Relaxed structures from a DFT study of Sb on P's site at the In core of the 30° Shockley partial in InP (F-43m)

They can include metastable forms and reference structures, such as a clean host or a free molecule. Learned potentials proposed many of the starting structures, and made any amorphous part.

The defect in the perfect supercell (In288P287Sb, charge -2), relaxed in r2SCAN:
576
Lattice="21.7031 -20.4618 0 21.7031 20.4618 0 0 0 16.707" pbc="T T T"
P 21.708 -17.899 0
In 24.119 -17.048 0.001
P 16.88 -14.489 0.001
P 24.115 -14.491 0
In 19.292 -13.638 0
In 26.526 -13.64 0.001
P 12.056 -11.081 -0.001
P 19.291 -11.081 0
P 26.523 -11.083 0.001
In 14.468 -10.23 0
In 21.702 -10.23 0
In 28.933 -10.231 0.002
P 14.467 -7.672 -0.001
P 21.701 -7.673 0
P 28.933 -7.673 0.001
In 9.646 -6.819 -0.001
In 16.879 -6.821 -0.001
In 24.112 -6.82 0
In 31.347 -6.822 0.004
P 9.647 -4.262 -0.001
P 16.878 -4.264 -0.001
P 24.107 -4.263 -0.001
P 31.293 -4.261 0.029
P 38.639 -4.262 0.03
In 4.829 -3.408 0
In 12.058 -3.41 -0.001
In 19.288 -3.411 -0.001
In 26.517 -3.409 -0.001
P 4.826 -0.851 0
P 12.058 -0.853 0
P 19.291 -0.854 -0.001
P 26.522 -0.851 0
P 33.741 -0.8 0.03
P 41.006 -0.847 0
In 0.01 0.006 0.002
In 7.237 0 0
In 14.469 -0.002 -0.001
In 21.701 0 -0.001
In 28.933 0.004 0.004
In 36.174 0.001 0.004
P 7.235 2.557 0
P 14.469 2.556 0
P 21.702 2.558 0
P 28.935 2.562 0
P 36.172 2.562 0.001
In 9.647 3.407 0
In 16.881 3.405 -0.001
In 24.113 3.411 -0.001
In 38.583 3.416 0.001
P 9.645 5.964 0
P 16.882 5.962 0.001
P 24.114 5.969 -0.001
P 31.346 5.976 -0.001
In 12.057 6.813 0.002
In 19.292 6.819 0
In 26.524 6.823 -0.001
In 33.759 6.824 -0.001
P 12.058 9.369 0
P 19.292 9.377 0
P 26.525 9.381 -0.001
In 14.481 10.192 0.02
In 21.703 10.231 -0.001
In 28.936 10.235 -0.001
P 14.488 12.74 0.029
P 21.706 12.789 0
P 28.937 12.792 -0.001
In 24.117 13.643 0
P 24.122 16.201 0.001
In 19.337 17.056 0.019
In 33.665 -3.342 0.155
In 20.498 -17.05 2.088
P 20.497 -14.493 2.088
P 27.732 -14.492 2.088
In 15.674 -13.637 2.089
In 22.908 -13.641 2.088
P 15.673 -11.08 2.088
P 22.906 -11.084 2.089
P 30.143 -11.083 2.088
In 10.85 -10.229 2.088
In 18.085 -10.23 2.088
In 25.317 -10.232 2.089
P 10.851 -7.671 2.087
P 18.084 -7.673 2.088
P 25.315 -7.674 2.089
P 32.553 -7.675 2.091
In 13.262 -6.82 2.088
In 20.495 -6.821 2.088
In 27.725 -6.822 2.09
In 34.962 -6.823 2.089
P 6.033 -4.26 2.088
P 13.262 -4.263 2.087
P 20.493 -4.264 2.087
P 27.699 -4.264 2.099
P 34.967 -4.262 2.138
In 8.443 -3.409 2.088
In 15.673 -3.411 2.087
In 22.903 -3.41 2.087
In 30.1 -3.405 2.112
In 37.38 -3.403 2.089
P 8.442 -0.852 2.088
P 15.674 -0.854 2.088
P 22.905 -0.852 2.088
P 1.213 -0.85 2.09
P 30.134 -0.845 2.095
P 37.38 -0.848 2.092
In 3.623 0.003 2.089
In 10.853 -0.001 2.088
In 18.085 -0.002 2.087
In 25.316 0.001 2.088
In 32.536 0.042 2.111
In 39.794 0.002 2.087
P 3.62 2.561 2.089
P 10.852 2.556 2.089
P 18.087 2.555 2.088
P 25.318 2.559 2.088
P 32.545 2.591 2.099
P 39.789 2.56 2.088
In 6.031 3.412 2.089
In 13.264 3.406 2.089
In 20.496 3.41 2.088
In 27.728 3.414 2.088
In 34.966 3.417 2.089
P 13.264 5.963 2.09
P 20.498 5.967 2.088
P 27.73 5.972 2.087
P 34.965 5.974 2.089
In 8.441 6.821 2.088
In 15.68 6.802 2.095
In 22.908 6.822 2.087
In 30.14 6.827 2.087
P 15.687 9.355 2.105
P 22.909 9.379 2.087
P 30.141 9.384 2.087
In 10.853 10.228 2.087
In 18.091 10.229 2.091
In 25.32 10.233 2.087
P 18.091 12.787 2.09
P 25.322 12.79 2.088
In 20.503 13.64 2.091
In 27.732 13.645 2.087
P 20.526 16.197 2.105
In 22.93 17.055 2.095
P 21.704 -17.903 4.176
In 24.115 -17.05 4.177
P 16.879 -14.493 4.176
P 24.115 -14.493 4.176
In 19.29 -13.641 4.177
In 26.526 -13.64 4.177
P 12.056 -11.079 4.177
P 19.289 -11.084 4.177
P 26.525 -11.083 4.177
In 14.467 -10.229 4.177
In 21.701 -10.232 4.177
In 28.937 -10.23 4.176
P 14.467 -7.672 4.176
P 21.699 -7.674 4.177
P 28.935 -7.672 4.177
In 9.646 -6.819 4.176
In 16.878 -6.821 4.176
In 24.109 -6.821 4.177
In 31.346 -6.817 4.178
P 9.649 -4.261 4.176
P 16.877 -4.264 4.176
P 24.098 -4.264 4.18
P 31.34 -4.259 4.18
P 38.588 -4.263 4.176
In 4.833 -3.407 4.179
In 12.059 -3.41 4.176
In 19.287 -3.412 4.175
In 26.504 -3.407 4.185
In 33.752 -3.404 4.204
P 4.827 -0.85 4.177
P 12.059 -0.853 4.176
P 19.29 -0.855 4.175
P 40.997 -0.852 4.177
P 26.517 -0.849 4.179
P 33.753 -0.844 4.18
In 0.003 0.001 4.177
In 7.238 0.002 4.177
In 14.47 -0.002 4.177
In 21.7 0 4.176
In 28.927 0.008 4.18
In 36.167 0.002 4.179
P 7.237 2.559 4.177
P 14.47 2.555 4.177
P 21.702 2.558 4.176
P 28.931 2.566 4.179
P 36.169 2.56 4.177
In 9.648 3.411 4.177
In 16.883 3.403 4.179
In 24.112 3.412 4.175
In 31.337 3.432 4.186
In 38.582 3.411 4.176
P 9.647 5.969 4.177
P 16.886 5.958 4.182
P 24.114 5.969 4.175
P 31.343 5.985 4.18
In 12.059 6.82 4.177
In 19.294 6.819 4.178
In 26.524 6.824 4.175
In 33.758 6.826 4.177
P 12.059 9.378 4.177
P 19.296 9.376 4.179
P 26.526 9.381 4.175
In 14.471 10.228 4.179
In 21.706 10.23 4.178
In 28.935 10.237 4.174
P 14.471 12.786 4.177
P 21.708 12.787 4.179
P 28.938 12.793 4.175
In 16.882 13.64 4.177
In 24.118 13.642 4.177
P 24.128 16.199 4.183
In 19.297 17.052 4.178
In 20.497 -17.051 6.265
P 20.497 -14.494 6.265
P 27.732 -14.493 6.265
In 15.673 -13.64 6.265
In 22.908 -13.641 6.265
P 15.672 -11.083 6.265
P 22.907 -11.084 6.265
P 30.143 -11.082 6.265
In 10.85 -10.227 6.265
In 18.084 -10.231 6.265
In 25.319 -10.231 6.265
P 10.851 -7.67 6.265
P 18.082 -7.674 6.265
P 25.317 -7.673 6.265
P 32.554 -7.672 6.265
In 13.262 -6.819 6.265
In 20.493 -6.822 6.265
In 27.727 -6.819 6.265
In 34.968 -6.824 6.265
P 6.038 -4.261 6.265
P 13.263 -4.262 6.265
P 20.486 -4.265 6.265
P 27.72 -4.261 6.265
P 34.972 -4.266 6.265
In 8.447 -3.408 6.265
In 15.673 -3.411 6.265
In 22.893 -3.409 6.265
In 30.131 -3.406 6.265
In 37.383 -3.41 6.265
P 1.209 -0.851 6.265
P 8.444 -0.851 6.265
P 15.675 -0.854 6.265
P 22.902 -0.852 6.265
P 37.377 -0.852 6.265
P 30.136 -0.847 6.265
In 3.62 0.002 6.265
In 10.854 0.001 6.265
In 18.086 -0.005 6.265
In 25.311 0.005 6.265
In 32.547 0.011 6.265
In 39.789 0.001 6.265
P 3.618 2.559 6.265
P 10.854 2.559 6.265
P 18.089 2.551 6.265
P 25.314 2.562 6.265
P 32.548 2.569 6.265
P 39.788 2.558 6.265
In 6.03 3.412 6.265
In 13.265 3.41 6.265
In 20.498 3.409 6.265
In 27.724 3.418 6.265
In 34.962 3.414 6.265
P 13.265 5.967 6.265
P 20.5 5.966 6.265
P 27.728 5.975 6.265
P 34.964 5.972 6.265
In 8.441 6.821 6.265
In 15.677 6.818 6.265
In 22.91 6.82 6.265
In 30.135 6.837 6.265
P 15.678 9.375 6.265
P 22.912 9.377 6.265
P 30.14 9.391 6.265
In 10.852 10.231 6.265
In 18.088 10.23 6.265
In 25.322 10.232 6.265
P 18.088 12.788 6.265
P 25.324 12.789 6.265
In 20.5 13.641 6.265
In 27.734 13.644 6.265
P 20.503 16.199 6.265
In 22.914 17.053 6.265
P 24.098 -4.264 8.35
P 31.34 -4.259 8.349
In 26.504 -3.407 8.345
In 33.752 -3.404 8.326
P 33.753 -0.844 8.35
In 28.927 0.008 8.35
In 31.337 3.432 8.344
P 16.886 5.958 8.348
P 31.343 5.985 8.35
P 24.128 16.199 8.347
P 21.704 -17.903 8.353
In 24.115 -17.05 8.353
P 16.879 -14.493 8.353
P 24.114 -14.493 8.353
In 19.29 -13.641 8.353
In 26.526 -13.64 8.353
P 12.056 -11.079 8.353
P 19.289 -11.084 8.353
P 26.525 -11.083 8.353
In 14.467 -10.229 8.353
In 21.701 -10.232 8.352
In 28.937 -10.23 8.353
P 14.467 -7.672 8.353
P 21.699 -7.674 8.353
P 28.935 -7.672 8.353
In 9.646 -6.819 8.354
In 16.878 -6.821 8.353
In 24.109 -6.821 8.352
In 31.346 -6.817 8.352
P 9.649 -4.261 8.354
P 16.877 -4.264 8.354
P 38.588 -4.263 8.354
In 4.833 -3.407 8.351
In 12.059 -3.41 8.354
In 19.287 -3.412 8.355
P 4.827 -0.85 8.352
P 12.059 -0.853 8.353
P 19.29 -0.855 8.354
P 40.997 -0.852 8.353
P 26.517 -0.849 8.351
In 0.003 0.001 8.353
In 7.238 0.002 8.352
In 14.47 -0.002 8.353
In 21.7 0 8.354
In 36.167 0.003 8.351
P 7.237 2.559 8.352
P 14.47 2.555 8.352
P 21.702 2.558 8.354
P 28.931 2.566 8.351
P 36.169 2.56 8.353
In 9.648 3.411 8.353
In 16.883 3.403 8.351
In 24.112 3.412 8.355
In 38.582 3.411 8.353
P 9.647 5.969 8.353
P 24.114 5.969 8.355
In 12.059 6.82 8.353
In 19.294 6.819 8.353
In 26.524 6.824 8.355
In 33.758 6.826 8.353
P 12.059 9.378 8.353
P 19.296 9.376 8.351
P 26.526 9.381 8.354
In 14.471 10.228 8.351
In 21.706 10.23 8.352
In 28.935 10.237 8.355
P 14.471 12.786 8.354
P 21.708 12.787 8.351
P 28.938 12.793 8.354
In 16.882 13.64 8.354
In 24.118 13.642 8.352
In 19.297 17.052 8.351
In 20.498 -17.05 10.441
P 20.497 -14.493 10.441
P 27.732 -14.493 10.441
In 15.674 -13.637 10.441
In 22.908 -13.641 10.441
P 15.673 -11.08 10.441
P 22.906 -11.084 10.441
P 30.143 -11.083 10.442
In 10.85 -10.229 10.442
In 18.085 -10.23 10.441
In 25.317 -10.232 10.441
P 10.851 -7.671 10.442
P 18.084 -7.673 10.441
P 25.315 -7.674 10.441
P 32.553 -7.675 10.439
In 13.262 -6.82 10.442
In 20.495 -6.821 10.442
In 27.725 -6.822 10.44
In 34.962 -6.823 10.441
P 6.033 -4.26 10.441
P 13.262 -4.263 10.442
P 20.493 -4.264 10.442
P 27.699 -4.264 10.431
P 34.967 -4.262 10.392
In 8.443 -3.409 10.441
In 15.673 -3.411 10.442
In 22.903 -3.41 10.443
In 30.1 -3.405 10.418
In 37.38 -3.403 10.441
P 8.442 -0.852 10.441
P 15.674 -0.854 10.442
P 22.905 -0.852 10.442
P 1.213 -0.85 10.439
P 30.134 -0.845 10.435
P 37.38 -0.848 10.438
In 3.623 0.003 10.44
In 10.853 -0.001 10.441
In 18.085 -0.002 10.442
In 25.316 0.001 10.442
In 32.536 0.042 10.419
In 39.794 0.002 10.442
P 3.62 2.561 10.44
P 10.852 2.556 10.441
P 18.087 2.555 10.442
P 25.318 2.559 10.442
P 32.545 2.591 10.431
P 39.789 2.56 10.441
In 6.031 3.412 10.441
In 13.264 3.406 10.441
In 20.496 3.41 10.442
In 27.729 3.414 10.442
In 34.966 3.417 10.441
P 13.264 5.963 10.44
P 20.498 5.967 10.442
P 27.73 5.972 10.442
P 34.965 5.974 10.441
In 8.441 6.821 10.441
In 15.68 6.802 10.435
In 22.908 6.822 10.443
In 30.14 6.827 10.443
P 15.687 9.355 10.425
P 22.909 9.379 10.442
P 30.141 9.384 10.442
In 10.853 10.228 10.443
In 18.091 10.229 10.439
In 25.32 10.233 10.443
P 18.09 12.787 10.44
P 25.322 12.79 10.442
In 20.503 13.639 10.439
In 27.732 13.645 10.442
P 20.526 16.197 10.425
In 22.93 17.055 10.434
In 33.664 -3.342 12.374
P 21.708 -17.899 12.529
In 24.119 -17.048 12.529
P 16.88 -14.489 12.529
P 24.115 -14.491 12.529
In 19.292 -13.638 12.529
In 26.526 -13.64 12.529
P 12.056 -11.081 12.53
P 19.291 -11.081 12.529
P 26.523 -11.083 12.529
In 14.468 -10.23 12.53
In 21.702 -10.23 12.53
In 28.933 -10.231 12.528
P 14.467 -7.672 12.53
P 21.701 -7.673 12.53
P 28.933 -7.673 12.529
In 9.646 -6.819 12.53
In 16.879 -6.821 12.53
In 24.112 -6.82 12.53
In 31.347 -6.822 12.525
P 9.647 -4.262 12.53
P 16.878 -4.264 12.53
P 24.107 -4.263 12.531
P 31.293 -4.261 12.501
P 38.639 -4.262 12.5
In 4.829 -3.408 12.53
In 12.058 -3.41 12.53
In 19.288 -3.411 12.53
In 26.517 -3.409 12.531
P 4.826 -0.851 12.529
P 12.058 -0.853 12.53
P 19.291 -0.854 12.53
P 26.522 -0.851 12.53
P 33.741 -0.8 12.5
P 41.006 -0.847 12.529
In 0.01 0.006 12.528
In 7.237 0 12.529
In 14.469 -0.002 12.53
In 21.701 0 12.531
In 28.933 0.004 12.526
In 36.174 0.001 12.525
P 7.235 2.557 12.529
P 14.469 2.555 12.53
P 21.702 2.558 12.53
P 28.935 2.562 12.53
P 36.171 2.562 12.529
In 9.647 3.407 12.529
In 16.881 3.405 12.53
In 24.113 3.411 12.531
In 31.345 3.419 12.532
In 38.583 3.416 12.528
P 9.645 5.964 12.529
P 16.882 5.962 12.529
P 24.114 5.969 12.531
P 31.346 5.976 12.531
In 12.057 6.813 12.528
In 19.292 6.819 12.53
In 26.524 6.823 12.531
In 33.759 6.824 12.53
P 12.058 9.369 12.53
P 19.292 9.377 12.53
P 26.525 9.381 12.53
In 14.482 10.192 12.51
In 21.703 10.231 12.53
In 28.936 10.235 12.53
P 14.488 12.74 12.501
P 21.706 12.789 12.53
P 28.937 12.792 12.53
In 16.886 13.639 12.532
In 24.117 13.643 12.53
P 24.122 16.201 12.529
In 19.337 17.056 12.51
In 20.512 -17.034 14.618
P 20.503 -14.48 14.618
P 27.725 -14.5 14.618
In 15.673 -13.639 14.618
In 22.914 -13.634 14.618
P 15.673 -11.082 14.618
P 22.91 -11.078 14.618
P 30.122 -11.104 14.618
In 10.851 -10.229 14.618
In 18.085 -10.23 14.618
In 25.321 -10.228 14.618
P 10.851 -7.671 14.618
P 18.084 -7.673 14.618
P 25.319 -7.671 14.618
P 32.519 -7.72 14.619
In 34.966 -7.013 14.619
In 13.262 -6.82 14.618
In 20.495 -6.821 14.618
In 27.73 -6.819 14.618
P 6.032 -4.261 14.618
P 13.262 -4.263 14.618
P 20.493 -4.264 14.618
P 27.726 -4.261 14.619
Sb 34.968 -4.26 14.618
In 8.443 -3.409 14.618
In 15.673 -3.411 14.618
In 22.903 -3.41 14.618
In 30.137 -3.402 14.619
In 37.567 -3.343 14.619
P 1.21 -0.851 14.618
P 8.441 -0.852 14.618
P 15.674 -0.854 14.618
P 22.907 -0.853 14.618
P 30.136 -0.846 14.618
P 37.415 -0.801 14.618
In 3.621 0.001 14.618
In 10.853 -0.001 14.618
In 18.085 -0.003 14.618
In 25.318 0.001 14.618
In 32.546 0.003 14.618
In 39.821 0.039 14.618
P 3.617 2.557 14.618
P 10.852 2.556 14.618
P 18.087 2.554 14.618
P 25.319 2.559 14.618
P 32.552 2.563 14.618
P 39.804 2.589 14.618
In 6.028 3.406 14.618
In 13.264 3.407 14.618
In 20.497 3.41 14.618
In 27.729 3.413 14.618
In 34.965 3.413 14.618
P 13.264 5.964 14.618
P 20.497 5.968 14.618
P 27.73 5.971 14.618
P 34.965 5.971 14.618
In 8.433 6.805 14.618
In 15.677 6.812 14.618
In 22.908 6.821 14.618
In 30.14 6.827 14.618
P 15.676 9.368 14.618
P 22.909 9.379 14.618
P 30.141 9.384 14.618
In 10.829 10.193 14.619
In 18.085 10.227 14.619
In 25.32 10.233 14.618
P 18.091 12.786 14.618
P 25.321 12.79 14.618
In 20.502 13.644 14.618
In 27.732 13.644 14.618
P 20.51 16.202 14.618
In 22.92 17.054 14.618
In 31.345 3.419 16.705
In 16.887 13.639 16.705
